- Pnma Na2S5(011) on R-3 MgTiO3(10-14): r2SCAN+rVV10 with HSE06 band edges valence band offset Ev(Na2S5) − Ev(MgTiO3) 2.34 eV, conduction band offset Ec(Na2S5) − Ec(MgTiO3) -0.142 eV
- R-3m TlBiS2(01-12) on R-3m NaInSe2(10-14), fit 2: r2SCAN+rVV10 with HSE06 band edges valence band offset Ev(TlBiS2) − Ev(NaInSe2) 0.721 eV, conduction band offset Ec(TlBiS2) − Ec(NaInSe2) -0.663 eV
- P63mc MgTe(10-10) on I4/mmm Tb2O2Te(101): r2SCAN+rVV10 with HSE06 band edges (remark: 4f levels left out) valence band offset Ev(MgTe) − Ev(Tb2O2Te) -0.264 eV, conduction band offset Ec(MgTe) − Ec(Tb2O2Te) 1.08 eV
- P-3m1 CaMg2Sb2(0001) on P63/mmc MoS2(0001): r2SCAN+rVV10 with HSE06 band edges valence band offset Ev(CaMg2Sb2) − Ev(MoS2) 1.12 eV, conduction band offset Ec(CaMg2Sb2) − Ec(MoS2) 0.849 eV
- monoclinic TiS3(001)/monoclinic NdSe2(100) heterostructure: r2SCAN+rVV10 with HSE06 band edges (remark: 4f levels left out) valence band offset Ev(TiS3) − Ev(NdSe2) -0.595 eV, conduction band offset Ec(TiS3) − Ec(NdSe2) 0.0470 eV
- cubic ZnSe(111)A/rhombohedral Bi2Se3(0001) heterostructure: r2SCAN+rVV10 with HSE06 band edges valence band offset Ev(ZnSe) − Ev(Bi2Se3) 0.672 eV, conduction band offset Ec(ZnSe) − Ec(Bi2Se3) 2.79 eV
- orthorhombic LaLuO3(100)/rhombohedral NaLuS2(10-14) heterostructure: r2SCAN+rVV10 with HSE06 band edges valence band offset Ev(LaLuO3) − Ev(NaLuS2) -1.48 eV, conduction band offset Ec(LaLuO3) − Ec(NaLuS2) 1.83 eV
- cubic CsH(100)/hexagonal BaAgP(10-10) heterostructure: r2SCAN+rVV10 with HSE06 band edges valence band offset Ev(CsH) − Ev(BaAgP) -2.99 eV, conduction band offset Ec(CsH) − Ec(BaAgP) -0.500 eV